DFT results

formula & symmetry & case & theory & remark & result \\
\hline
Bi4CoMn & P2/m & - & DFT (PBE) & - & density of states within about 0.4 eV of the Fermi level 0.680 states/eV per atom; spin polarisation near the Fermi level -11.84 %; largest spin moment on one atom 3.111 μB \\
ordered In0.5Ga0.5As0.5Sb0.5 & R3m & substitutional germanium on the arsenic site (Ge_As), sublattice concentration 1/7 & DFT-LDA & - & lattice constant a 4.230 Å; lattice constant c 21.38 Å; mean distance from the doped site to its 4 nearest neighbours 2.506 Å; change in volume per atom -0.789 % \\
Cd5Se2Te3 & I-4m2 & (100) surface, 6.7 Å film & PBEsol+D3 & doubtful: it includes the strain energy of another functional's geometry & surface energy 0.49 J/m² \\
TaS2 & - & ultrathin sheet & r2SCAN meta-GGA & - & density of states within about 0.4 eV of the Fermi level 0.614 states/eV per atom \\